The (001) facet of CsAlSe2 [C2/c, #15] (5.5 Å film) was studied in HSEsol, where its calculated direct band gap equals 3.458 eV.
The (11-20) facet of RbHS [R3m, #160] (7.7 Å film) was studied in optB86b-vdW (remark: doubtful: it includes the strain energy of another functional's geometry), where its surface formation energy equals 0.3 J m⁻².
Within AM05, Mg3ZnCd2S3Se3 [Cm, #8] (remark: doubtful: it includes the strain energy of another functional's geometry) is found to have a ΔH_mix relative to MgZnSSe (Cm) and MgCdSSe (Cm) of -1.787 meV/atom.
Cu4NiAgAl6 [I4/mmm, #139] was studied in r²SCAN (remark: doubtful: the cell and its end members may not have kept one structure), where its ΔH_mix relative to Cu2NiAl3 (P4/mmm) and Cu2AgAl3 (P4/mmm) equals 35.52 meV/atom.
Within r²SCAN, Ag substituting for Ca (Ag_Ca) in sodalite-type Ca4Al6O13 (1 in 8) is found to have a unit-cell edge length a of 8.792 Å, an average bond length at the dopant site (4 nearest neighbors) of 2.274 Å and a relative change in mean atomic volume of -0.590 %.
A neutral Hg-on-Cd antisite (site 3 of 5) in Cd5Hg2Se7 [P1] (28-atom cell, from the pure elements) was studied in PET-OMat-S+D3(BJ) (machine-learned potential), where its E_form equals 0.8 eV.
Within HSE, the (110) facet of HfZr4C4N [I4/mmm, #139] (7.0 Å film) is found to have a near-Fermi-level density of states (DOS, window half-width ≈ 0.2 eV) of 0.151 states/eV per atom.
Within GGA-PBEsol, the (110) facet of ZnAl [P4/mmm, #123] (11.9 Å film) is found to have a near-Fermi-level density of states (DOS, window half-width ≈ 0.2 eV) of 0.384 states/eV per atom.